ωB97X-D3(BJ) run on gaseous CrH⁻, quintet, anion of: chromium monohydride (remark: a ground state's spin is unsure) finished: Hirshfeld charge on the Cr atom = -0.70 e, Hirshfeld charge on the H atom = -0.30 e, Hirshfeld spin population on the Cr atom = 4.04, Hirshfeld spin population on the H atom = -0.04
r2SCAN+rVV10 run on LaF₃(0001) surface, reaction La* + 3 F* + NH3(g) → La vacancy + LaF3(NH3)(g) at a top La atom (originally bonded to 9 F), in-plane supercell area: 1.33 nm2 (remark: not checked against measurements) finished: overall reaction energy per atom removed = 5.35 eV
r2SCAN run on amorphous In-Ga oxide (In:Ga = 1:2), In atom (neighbours O at 2.01, 2.03, 2.05, 2.27 and 2.31 Å; nearest metal Ga at 3.00 Å; 5.1 Å from the defect) at an O vacancy (charge +1; the missing O was bonded to 3 Ga; nearest metals Ga at 1.8 Å, Ga at 2.0 Å, Ga at 2.2 Å, In at 3.3 Å and Ga at 3.4 Å) (remark: a learned potential made the glass; this form is never the stable one in HSE06) finished: net s spin on the atom (in its PAW sphere) = 0.002 electrons, net p spin on the atom (in its PAW sphere) = 0.001 electrons, net d spin on the atom (in its PAW sphere) = 0.001 electrons
r2SCAN+rVV10 run on one Li atom on free-standing graphene with a Stone-Wales defect, where it lands, in a periodic sheet of 72 atoms finished: work function (on the atom's side) = 3.52 eV
B3LYP-D4/C-PCM run on intermediate in the aqueous cleavage of the Si-H bond of Si(OSiH3)(SiH3)(OH)-H (a cluster model of silicon with oxygen) by HF2⁻, 3 further explicit waters, etchant at 1 mol/L, associative path; at this point: adduct finished: Si-H distance (bond to the leaving group) = 1.490 Å, Si-F distance (new bond) = 1.788 Å, angle between the new bond and the bond to the leaving group = 89 degrees
r2SCAN run on low-density non-crystalline InGaZnO₄ (mass density 5.53 g/cm³), O atom (bonded to 1 In and 2 Ga; 3.48 Å from the defect) at an O vacancy (charge 0; the missing O was bonded to 1 In, 1 Ga and 1 Zn; nearest metals Ga at 1.6 Å, In at 1.8 Å, Zn at 1.9 Å, Zn at 3.1 Å and Zn at 3.1 Å) (remark: not checked against measurements; a learned potential made the glass; includes a lasting rearrangement of the glass; with the core hole its sign may differ) finished: initial-state O 1s binding-energy shift (relative to its element's mean in the defect-free film) = -0.14 eV, initial-state O 1s binding-energy shift (relative to the same atom without the defect) = -0.43 eV
transition-state theory on RPBE//r2SCAN+rVV10 run on clean Si(001)-(2×1) with a subsurface Ge atom under the reaction site, reaction SiH3CH3(g) → SiH2CH3* + H* (dissociative adsorption) at the two atoms of one dimer (bare Si and bare Si), 2.36 nm² simulation cell (remark: r2SCAN+rVV10 missed its lab check on barriers) finished: log10 of the rate of crossing the barrier in s⁻¹ (from the gas at 1 Torr, per free site, 400 °C) = -0.8, log10 of the rate of crossing the barrier in s⁻¹ (from the gas at 1 Torr, per free site, 600 °C) = -0.1, log10 of the rate of crossing the barrier in s⁻¹ (from the gas at 1 Torr, per free site, 800 °C) = 0.3, log10 of the rate of crossing the barrier in s⁻¹ (from the gas at 1 Torr, per free site, 1000 °C) = 0.7
LDA run on noncentrosymmetric orthorhombic Pca2₁ polymorph of Hf₀.₅Zr₀.₅O₂, (101) film, -3% biaxial strain, Hf₁₆Zr₁₆O₆₄ SQS cell, single domain, axis 1 = long axis, axis 3 ∥ P (fluorite reference) (remark: not checked against measurements) finished: piezoelectric constant e33 = -2.19 C/m², piezoelectric constant e31 = -1.17 C/m², piezoelectric constant e32 = -2.17 C/m², piezoelectric constant e15 = -0.18 C/m², piezoelectric constant e24 = 0.70 C/m²